Calculated properties

| compound | space group | functional | remark | result |
|---|---|---|---|---|
| NiTi2O5 | C2/c | Boltzmann equation in r²SCAN+U | without scattering by spins | r2SCAN+U Boltzmann-transport phonon thermal conductivity anisotropy factor (highest/lowest direction) at T = 300 K 1.16; minimum over directions of the lattice thermal conductivity κl at 300 K from Boltzmann transport using r2SCAN with a Hubbard U correction 8.14 W/m-K; directionally averaged κL at 300 K (BTE, r2SCAN+U) 8.66 W/m-K; orientationally averaged lattice contribution to the thermal conductivity for a crystallite size of 50 nm at 300 K (DFT+U, r2SCAN functional) 4.9 W/m-K |
| SrO | Pm-3m | r²SCAN | - | total magnetic moment per atom 0.00 μ_B/atom |